DFT results

With DFT-PBEsol, we obtain for Ho2Cu4GaSi3 (P4mm) a minimum eigenvalue of the electron-phonon resistivity tensor ρe-ph at 300 K of 10.20 μΩ cm, a ρ_max/ρ_min over crystal directions of 1.07, an electron-phonon resistivity at 77 K in the Ziman approximation of 1.62 μΩ cm, a temperature coefficient of the phonon-limited resistivity at 300 K of 0.373 % per K, an electron momentum relaxation time at 300 K (Drude model) of 17.8 fs and a DFT-PBEsol intraband plasma frequency of 5.08 eV.
With DFT-PBEsol, we obtain for Fe4Co8Ga3Ge (Pm-3m) a minimum eigenvalue of the electron-phonon resistivity tensor ρe-ph at 300 K of 6.53 μΩ cm, an average current spin polarisation with electron–phonon scattering alone of 71 %, an absolute value of the average spin polarisation of the phonon-limited current of 71 % and a max. current spin polarization P_max over all directions (e–ph scattering only) of 71 %.
Calculations on TiNb3Al2C2 (P3m1) with DFT-PBEsol yield a minimum eigenvalue of the electron-phonon resistivity tensor ρe-ph at 300 K of 18.16 μΩ cm, a ρ_max/ρ_min over crystal directions of 4.52, an electron-phonon resistivity at 77 K in the Ziman approximation of 1.97 μΩ cm, a temperature coefficient of the phonon-limited resistivity at 300 K of 0.432 % per K, an electron momentum relaxation time at 300 K (Drude model) of 15.8 fs and a DFT-PBEsol intraband plasma frequency of 3.55 eV.
With DFT-r2SCAN, we obtain for Ba3Sn2N2 (P21/m) a minimum eigenvalue of the electron-phonon resistivity tensor ρe-ph at 300 K of 19.86 μΩ cm.
With DFT-PBEsol, we obtain for Sc3Se4 (Cmmm) a minimum eigenvalue of the electron-phonon resistivity tensor ρe-ph at 300 K of 24.19 μΩ cm, a ρ_max/ρ_min over crystal directions of 1.08, an electron-phonon resistivity at 77 K in the Ziman approximation of 3.14 μΩ cm, a temperature coefficient of the phonon-limited resistivity at 300 K of 0.375 % per K, an electron momentum relaxation time at 300 K (Drude model) of 15.4 fs and a DFT-PBEsol intraband plasma frequency of 3.57 eV.
With DFT-r2SCAN, we obtain for Nb5N6 (P63/mcm) a minimum eigenvalue of the electron-phonon resistivity tensor ρe-ph at 300 K of 142.91 μΩ cm.
Calculations on Y3Mg2Ru (Cmmm) with DFT-r2SCAN yield a minimum eigenvalue of the electron-phonon resistivity tensor ρe-ph at 300 K of 28.89 μΩ cm.
With DFT-r2SCAN, we obtain for ZrGe2 (zirconium digermanide) (Cmcm) a minimum eigenvalue of the electron-phonon resistivity tensor ρe-ph at 300 K of 19.96 μΩ cm.
Calculations on Zr5TaC6 (C2/m) with DFT-PBEsol yield a minimum eigenvalue of the electron-phonon resistivity tensor ρe-ph at 300 K of 16.06 μΩ cm, a ρ_max/ρ_min over crystal directions of 1.06, an electron-phonon resistivity at 77 K in the Ziman approximation of 1.16 μΩ cm, a temperature coefficient of the phonon-limited resistivity at 300 K of 0.499 % per K, an electron momentum relaxation time at 300 K (Drude model) of 15.2 fs and a DFT-PBEsol intraband plasma frequency of 4.41 eV.
Calculations on Pd5Se2 (C2/c) with DFT-r2SCAN yield a minimum eigenvalue of the electron-phonon resistivity tensor ρe-ph at 300 K of 92.53 μΩ cm.
Calculations on Tb2PtCu (P2_1/m) with DFT-r2SCAN yield a minimum eigenvalue of the electron-phonon resistivity tensor ρe-ph at 300 K of 19.14 μΩ cm.
With DFT-r2SCAN, we obtain for ordered Zr0.5Ti0.5N (P4/mmm) a minimum eigenvalue of the electron-phonon resistivity tensor ρe-ph at 300 K of 22.09 μΩ cm.
Calculations on Al2Ti5N3 (R-3m) with DFT-r2SCAN yield a minimum eigenvalue of the electron-phonon resistivity tensor ρe-ph at 300 K of 35.37 μΩ cm.
Calculations on DyNi2B2 (C2/c) with DFT-r2SCAN yield a minimum eigenvalue of the electron-phonon resistivity tensor ρe-ph at 300 K of 33.50 μΩ cm.
Calculations on NiZn3 (I4/mmm) with DFT-PBEsol yield a minimum eigenvalue of the electron-phonon resistivity tensor ρe-ph at 300 K of 7.51 μΩ cm, a ρ_max/ρ_min over crystal directions of 1.62, an electron-phonon resistivity at 77 K in the Ziman approximation of 1.57 μΩ cm, a temperature coefficient of the phonon-limited resistivity at 300 K of 0.352 % per K, an electron momentum relaxation time at 300 K (Drude model) of 14.0 fs and a DFT-PBEsol intraband plasma frequency of 6.37 eV.
Calculations on V3B2 (P4/mbm) with DFT-PBEsol yield a minimum eigenvalue of the electron-phonon resistivity tensor ρe-ph at 300 K of 6.62 μΩ cm, a ρ_max/ρ_min over crystal directions of 1.69, an electron-phonon resistivity at 77 K in the Ziman approximation of 0.32 μΩ cm, a temperature coefficient of the phonon-limited resistivity at 300 K of 0.482 % per K, an electron momentum relaxation time at 300 K (Drude model) of 31.7 fs and a DFT-PBEsol intraband plasma frequency of 4.11 eV.